beryllium aluminum vanadium oxide (Be2AlVO6) in No. 2 / r2SCAN meta-GGA / computed Eg^dir 1.78 eV
lanthanum aluminum nitride (LaAlN2) in No. 144 / HSE06 hybrid DFT / computed Eg^dir 3.31 eV / density ρ 5.59 g/cc
silver magnesium fluoride (AgMgF5) in No. 2 / HSE06 hybrid DFT / computed Eg^dir 3.26 eV
barium strontium gold antimonide (BaSrAuSb) in No. 129 / r²SCANh / computed Eg^dir 1.52 eV / density ρ 6.86 g/cc / decomposition energy (negative if stable) 18 meV per atom